Computed values

At the DFT-r2SCAN level, a vanadium atom occupying a silicon lattice site in 3C-silicon carbide (12.5% V-doped) shows a total spin moment m_s of the cell of 1 Bohr magnetons and a max. atomic spin moment m_s of 0.837 Bohr magnetons.
At the DFT-r2SCAN level, Au substituting for Co in MnCoPtZn (space group F-43m) (1 in 8) (remark: doubtful) shows a total spin moment m_s of the cell of 40.33 Bohr magnetons.
At the LAK level, the neutral point defect V_{Li} in a sheet of LiH2N (48 atoms per supercell) (remark: doubtful) shows a total spin moment m_s of the cell of 1 Bohr magnetons.
At the r²SCAN+D3(BJ)-ATM level, the point defect S_{Cl} (site 1 of 2) in FrAuCl3 (space group I4/mmm) (substituted fraction x = 1/24) shows a total spin moment m_s of the cell of 1 Bohr magnetons and a max. atomic spin moment m_s of 0.532 Bohr magnetons.
According to DFT-HSE06, the point defect Li_{Zn} in a sheet of zinc molybdate (substituted fraction x = 1/6) (remark: doubtful) has a total spin moment m_s of the cell of 1 Bohr magnetons.
At the rVV10 level, the point defect Nb_{Zr} in ZrSe2Br2 (space group C2/m) (substituted fraction x = 1/10) shows a total spin moment m_s of the cell of 1 Bohr magnetons and a max. atomic spin moment m_s of 0.583 Bohr magnetons.
According to DFT-PBEsol, the point defect Ce_{Sr} in scheelite-type strontium molybdate (substituted fraction x = 1/4) has a total spin moment m_s of the cell of 2 Bohr magnetons and a max. atomic spin moment m_s of 0.868 Bohr magnetons.
At the mTASK level, the neutral point defect V_{In} in InGa3N4 (space group P-4m2) (32 atoms per supercell) shows a total spin moment m_s of the cell of 3 Bohr magnetons and a max. atomic spin moment m_s of 0.571 Bohr magnetons.
At the vdW-DF-C09 level, the neutral point defect V_{Zn} in Ca3ZnO4 (space group Cmmm) (32 atoms per supercell) shows a total spin moment m_s of the cell of 1.923 Bohr magnetons and a max. atomic spin moment m_s of 0.285 Bohr magnetons.
At the DFT (LDA) level, the neutral point defect V_{P} (site 1 of 2) in RbNaMg2P2 (space group P4mm) (24 atoms per supercell) (remark: doubtful) shows a total spin moment m_s of the cell of 0.000 Bohr magnetons and a max. atomic spin moment m_s of 0.000 Bohr magnetons.
At the AM05 level, Se substituting for Br in CsO3Br (space group R3m) (1 in 9) shows a total spin moment m_s of the cell of 1 Bohr magnetons and a max. atomic spin moment m_s of 0.186 Bohr magnetons.
At the r²SCAN+rVV10 level, the point defect As_{S} (next to 2 Hf and 1 Sn) in HfSnS4 (space group C2/m) (substituted fraction x = 1/24) shows a total spin moment m_s of the cell of 1.005 Bohr magnetons and a max. atomic spin moment m_s of 0.436 Bohr magnetons.
At the TASK level, a neutral Al vacancy (site 2 of 3) in Ga3Al4BN8 (space group Cm) (32-atom cell) (remark: doubtful: the moment doesn't fit the electron count, so bands are partly filled on this k-mesh) shows a total spin moment m_s of the cell of 1.997 Bohr magnetons and a max. atomic spin moment m_s of 0.509 Bohr magnetons.
According to r²SCAN+rVV10, the point defect Fe_{Cu} in tetragonal copper cadmium germanium selenide (substituted fraction x = 1/8) has a total spin moment m_s of the cell of 3.074 Bohr magnetons and a max. atomic spin moment m_s of 2.954 Bohr magnetons.
According to DFT-r2SCAN, the neutral point defect O_{i} in potassium tetrafluoromanganate(III) (space group P2_1/c) (24 atoms per supercell) has a total spin moment m_s of the cell of 16 Bohr magnetons and a max. atomic spin moment m_s of 3.417 Bohr magnetons.
According to DFT-PBEsol, Au substituting for Ta in M-type GdTaO4 (space group C2/c) (1 in 4) has a total spin moment m_s of the cell of 28 Bohr magnetons and a max. atomic spin moment m_s of 6.856 Bohr magnetons.
At the mBEEF level, the point defect Ga_{Mn} in Y2MnSe4 (space group I4_1/amd) (substituted fraction x = 1/4) (remark: doubtful: the moment doesn't fit the electron count, so bands are partly filled on this k-mesh) shows a total spin moment m_s of the cell of 14.89 Bohr magnetons and a max. atomic spin moment m_s of 4.469 Bohr magnetons.
According to HSEsol, the point defect Sr_{Yb} in ytterbium orthovanadate (space group I4_1/amd) (substituted fraction x = 1/6) has a total spin moment m_s of the cell of 6 Bohr magnetons and a max. atomic spin moment m_s of 1.181 Bohr magnetons.
According to r²SCAN+D3(BJ), the point defect Hf_{Ca} in CaV2O5 (space group P2_1/m) (substituted fraction x = 1/4) has a total spin moment m_s of the cell of 0.000 Bohr magnetons and a max. atomic spin moment m_s of 1.153 Bohr magnetons.
At the DFT (LDA) level, the neutral point defect Al_{i} in In3Al5P8 (space group R3m) (48 atoms per supercell) (remark: doubtful) shows a total spin moment m_s of the cell of 0.001 Bohr magnetons and a max. atomic spin moment m_s of 0.000 Bohr magnetons.
At the DFT (LDA) level, the point defect W_{In} in cubic indium(III) nitride (substituted fraction x = 1/27) (remark: doubtful) shows a total spin moment m_s of the cell of 0.001 Bohr magnetons and a max. atomic spin moment m_s of 0.000 Bohr magnetons.
According to rSCAN, the neutral point defect H_{i} in sulvanite-type copper vanadium selenide (32 atoms per supercell) has a total spin moment m_s of the cell of 1 Bohr magnetons and a max. atomic spin moment m_s of 0.931 Bohr magnetons.
At the B3PW91 level, the point defect Ge_{Al} (site 1 of 2) in ScAlN2 (space group P3m1) (substituted fraction x = 1/8) (remark: doubtful) shows a total spin moment m_s of the cell of 0.500 Bohr magnetons and a max. atomic spin moment m_s of 0.073 Bohr magnetons.
According to r²SCAN+D3(BJ), the neutral point defect V_{Ti} (site 2 of 2) in Cu2Ti3O8 (space group C2/m) (26 atoms per supercell) (remark: not the ground state) has a total spin moment m_s of the cell of 4 Bohr magnetons and a max. atomic spin moment m_s of 0.924 Bohr magnetons.
According to r²SCAN+D3(BJ), the neutral point defect V_{Ti} in TiP2S6 (space group R3) (36 atoms per supercell) has a total spin moment m_s of the cell of 4 Bohr magnetons and a max. atomic spin moment m_s of 0.282 Bohr magnetons.
According to DFT-PBEsol, the point defect Sb_{Sn} in Sr2SnF8 (space group C2/m) (substituted fraction x = 1/4) has a total spin moment m_s of the cell of 1 Bohr magnetons and a max. atomic spin moment m_s of 0.210 Bohr magnetons.
At the DFT (LDA) level, the point defect Pb_{Li} in Li2H6PtO6 (space group P-3) (substituted fraction x = 1/6) (remark: doubtful: the moment doesn't fit the electron count, so bands are partly filled on this k-mesh) shows a total spin moment m_s of the cell of 0.539 Bohr magnetons and a max. atomic spin moment m_s of 0.092 Bohr magnetons.
According to DFT-PBEsol, the neutral point defect V_{Se} in Ac2MnO2Se2 (space group P-1) (28 atoms per supercell) has a total spin moment m_s of the cell of 0.000 Bohr magnetons and a max. atomic spin moment m_s of 3.904 Bohr magnetons.
At the BEEF-vdW level, the point defect Bi_{S} (site 8 of 8) in Cd3HgS4 (space group P1) (substituted fraction x = 1/16) (remark: doubtful) shows a total spin moment m_s of the cell of 0.335 Bohr magnetons and a max. atomic spin moment m_s of 0.081 Bohr magnetons.
According to DFT-r2SCAN, the point defect Mg_{La} in Ba2LaRuO6 (space group P-1) (substituted fraction x = 1/4) (remark: not the ground state; doubtful) has a total spin moment m_s of the cell of 11 Bohr magnetons.
According to r²SCAN+D3(BJ), Sb substituting for Te in Cs2TeI4 (space group I4/mmm) (1 in 4) has a total spin moment m_s of the cell of 1 Bohr magnetons and a max. atomic spin moment m_s of 0.527 Bohr magnetons.
According to DFT-PBEsol, the neutral point defect V_{N} (site 2 of 5) in Ga2B3N5 (space group Cm) (30 atoms per supercell) has a total spin moment m_s of the cell of 0.991 Bohr magnetons and a max. atomic spin moment m_s of 0.081 Bohr magnetons.